At the PBEsol level, triclinic Cd4ZnHgSe6 in P1 (remark: doubtful: the gap is so narrow that the bands may be inverted) shows a mean electron effective mass of 0.03 m_e.
At the LDA level, monoclinic Si2SeS2 in Cc shows a mean electron effective mass of 1.28 m_e.
At the LDA level, cubic Be4Se3O in P-43m shows a mean electron effective mass of 0.39 m_e.
At the r2SCAN level, rhombohedral HgMg4SSe4 in R3m shows a mean electron effective mass of 0.18 m_e.